Compound; System; Method; Remark; net GPC (Ru, 100 °C) [atoms/nm²]
Ru-on-Ru(10-15) thermal ALD (pulse sequence: Ru(acac)3, O2, H2); doses: 10 Pa for 2 s then 100 Pa for 10 s then 100 Pa for 10 s, with 5 s purges, acac: acetylacetonate; a mean-field microkinetic model on r2SCAN+rVV10//rev-vdW-DF2 (worse than guessing on published processes); "this model missed its lab check; every site acts as a step edge in the model; the precursor already loosens a ligand as it lands; the model has no sink for the precursor's carbon, so any that stays limits growth; no growth of Ru; that may be false, as this functional puts deposition too far uphill; not yet steady"; 0.075